Formula	Space group	Case	Theory	Atomic spin population (Voronoi partitioning) [electrons]
monoclinic HfO2	P21/c	Ta on Hf's site next to Zr on Hf's site, charge -1, spin 1, about C1 symmetry, nucleus: Zr with 7 O at 2.06 to 2.29 Å, part of the defect, 3.33 Å from the atom with the most spin	r²SCAN on HSE06 geometries	0.075
4H-silicon carbide	P6₃mc, #186	defect pair of Cl replacing C and Be replacing Si (Cl(C)–Be(Si)), 4H polytype, charge 0, spin 1/2, on the hexagonal site of C and the quasi-cubic site of Si, about C1 symmetry, nucleus: Si with 4 C at 1.88 to 1.89 Å and 1 Si at 2.63 Å, 2.63 Å from the atom with the most spin	r²SCAN on HSE06 geometries	0.056
HfZrO4	Pc	Sc on Hf's site next to W on Hf's site, polar orthorhombic phase, Hf and Zr in alternate (001) planes, charge 0, spin 1/2, about C1 symmetry, nucleus: Sc with 7 O at 2.06 to 2.49 Å, part of the defect, 3.57 Å from the atom with the most spin	PBEsol on HSE06 geometries	0.002